Computed values

- one Sc atom on a free-standing 1H-MoSe2 sheet with an O impurity on one Se site of the upper surface: r²SCAN+rVV10 (remark: not checked against measurements; a trap on the path costs more to leave; from below, a trap on the path costs more to leave) permeation barrier through the sheet from the upper side, relative to the adsorption site where the atom lands 2.45 eV, activation energy for passing through the sheet from below, starting from the landing site 1.10 eV
- one N atom on free-standing monolayer h-BN with a 21.8° tilt grain boundary of pentagons and heptagons containing B–B bonds, relaxed defect asymmetric between its two sides, one designated the upper: r²SCAN+rVV10 (remark: r2SCAN+rVV10 missed the one such barrier measured; bonds of the sheet break open; only between two bound sites, not for getting free; leaving the opening costs more; changing places with one of the sheet's atoms may be far easier) permeation barrier from above, referenced to the landing site 2.98 eV, bottom-to-top penetration barrier from the landing site 2.01 eV
- one Ca atom on a free-standing 1H-WS2 sheet with an O impurity on one S site of the upper surface: RPBE on r²SCAN+rVV10 geometries (remark: not checked against measurements; assumes that the spin changes freely) permeation barrier through the sheet from the upper side, relative to the adsorption site where the atom lands 7.45 eV, activation energy for passing through the sheet from below, starting from the landing site 6.83 eV
- one Y atom on a free-standing octahedral (1T) TiS2 monolayer missing one S atom from its upper face: RPBE on r²SCAN+rVV10 geometries (remark: not checked against measurements) permeation barrier through the sheet from the upper side, relative to the adsorption site where the atom lands 1.73 eV, activation energy for passing through the sheet from below, starting from the landing site 1.86 eV